First-principles data

α-TiO(100) slab, 16.7 Å slab by r2SCAN (remark: doubtful: it includes the strain energy of another functional's geometry) => γ_surf 2.47 J m-2
Bi2O2S [I4/mmm], (101) surface, 3.7 Å film by PET-OMat-S (machine-learned potential) => γ_surf 0.27 J m-2
Ni3Fe2Ru(110) slab [P4/mmm, tetragonal], 5.3 Å slab by PET-OMat-S (machine-learned potential) => γ_surf 2.45 J m-2
InCuSSe(11-20) slab [P3m1, trigonal], 8.0 Å slab by PBE (remark: doubtful: it includes the strain energy of another functional's geometry) => γ_surf 0.21 J m-2
PdSi(110) slab [P4/nmm, tetragonal], 9.6 Å slab by LDA (remark: doubtful: it includes the strain energy of another functional's geometry) => γ_surf 1.07 J m-2
Al2NiMn(110) slab [P4/mmm, tetragonal], 3.9 Å slab by LDA => γ_surf 2.12 J m-2
TiSiC2(11-20) slab [R3m, rhombohedral], 9.5 Å slab by LDA (remark: doubtful: it includes the strain energy of another functional's geometry) => γ_surf 2.35 J m-2
Zn2HfSr(110) slab [P4/mmm, tetragonal], 9.8 Å slab by MACE-MPA-0 (machine-learned potential) => γ_surf 0.69 J m-2
LiC(100) slab [Immm, orthorhombic], 9.1 Å slab by PET-OMAD-S (machine-learned potential) => γ_surf 0.55 J m-2
Pb2SeTe [P-1], (001) surface, 14.5 Å film by PBEsol => γ_surf 0.39 J m-2
cotunnite (PbCl2) [Pnma, orthorhombic], (010) surface, 6.7 Å slab by PET-OMAD-S (machine-learned potential) => γ_surf 0.16 J m-2
ordered Hf0.5Ti0.5O2(100) slab [I-4m2, tetragonal], 7.8 Å slab by SevenNet-0 (machine-learned potential) => γ_surf 0.65 J m-2
MgZnO2 [P4/mmm], (110) surface, 6.4 Å film by revPBE => γ_surf 0.82 J m-2
WC-type NbN(11-20) slab, 8.9 Å slab by PET-OMat-S (machine-learned potential) => γ_surf 2.71 J m-2
ordered Al0.5Ga0.5As(11-20) slab [P3m1, trigonal], 12.0 Å slab by PBE+D3(BJ) (remark: doubtful: it includes the strain energy of another functional's geometry) => γ_surf 0.85 J m-2
ordered In0.5Al0.5N(11-20) slab [P3m1, trigonal], 6.6 Å slab by PBEsol => γ_surf 1.52 J m-2
beta-Si3N4(0001) slab, 7.3 Å slab by PBE+D3(BJ) => γ_surf 3.09 J m-2 [experiment: Si3N4 (phase not stated): mean surface energy = 1.8 J/m² (clean powder surface)]
Te(0001) slab [P3_121, trigonal], 8.0 Å slab by PET-OMat-S+D3(BJ) (machine-learned potential) => γ_surf 0.72 J m-2
VMnP [P4/nmm], (100) surface, 8.7 Å film by WC (remark: doubtful: it includes the strain energy of another functional's geometry) => γ_surf 2.44 J m-2
NiZrSi2(100) slab [Pmn2_1, orthorhombic], 5.8 Å slab by PBEsol (remark: doubtful: it includes the strain energy of another functional's geometry) => γ_surf 1.70 J m-2
YPbPS [P4/mmm], (110) surface, 11.5 Å film by PET-OMAD-S (machine-learned potential) => γ_surf 0.48 J m-2
ZrTiSi2 [Pmn21], (010) surface, 6.7 Å film by PBE+rVV10L (remark: doubtful: it includes the strain energy of another functional's geometry) => γ_surf 2.67 J m-2
NiPdSi2(010) slab [Pmn2_1, orthorhombic], 5.4 Å slab by vdW-DF => γ_surf 1.49 J m-2
W(110) slab [Im-3m, cubic], 8.9 Å slab by PW91 (remark: doubtful: it includes the strain energy of another functional's geometry) => γ_surf 3.14 J m-2 [experiment: W (Im-3m): mean surface energy = 2.8 J/m² (crystal-vapor)]